Calculated properties

CuPd5P2As2 (Fmm2, #42), +2.4% biaxial strain in the (010) plane by rev-vdW-DF2 -> density of states within about 0.2 eV of the Fermi level 0.650 states/eV per atom
6H-perovskite Ba3Ru2FeO9 by PBE+U -> formation energy -2.30 eV per atom
Nb-Ti-Re compound Nb2TiRe (P2/m, #10), +2.4% biaxial strain in the (001) plane, other dimensions held by PBEsol -> mean distance to the nearest neighbour 2.702 Å, shortest distance from Ti to its first shell of neighbours 2.706 Å, longest distance from Ti to its first shell of neighbours 3.233 Å
In3NPAs (P3m1) by PBE -> volume 23.6 Å³ per atom